First-principles data

| crystal | symmetry | case | functional | remark | result | measured |
|---|---|---|---|---|---|---|
| PtVF8 | Pmna | temperature: 300 | r²SCAN+U+rVV10 | without scattering by spins | largest eigenvalue of the κ$_{lat}$ tensor (r2SCAN+U+vdW, T = 300 K) 7.2 W/m-K; average κ$_{L}$ at 300 K without isotope scattering (r2SCAN+U, phonon BTE) 4.63 W/m-K | - |
| ordered Gd$_{2}$W$_{1.75}$Mo$_{1.25}$O$_{12}$ | P1 | - | r²SCAN | without LO-TO splitting | highest phonon wavenumber at q = 0 (without LO–TO splitting) 1005 cm⁻¹ | - |
| B2 Cr1 | P6$_{3}$/mmc | (10$\bar{1}$2) surface | r²SCAN | - | vacuum work function 4.58 eV | B2 Cr1 (P6/mmm): work function 3.36 eV |
| Sr6Ca2YO9 | R-3 | - | r²SCAN+rVV10 | - | density ρ 4.92 g/cm3; signed distance to the hull of all other phases (positive above) 46 meV atom⁻¹; cohesive energy E$_{c}$ 5.65 eV atom⁻¹; DOS(E$_{F}$) 0.14 per eV per atom | - |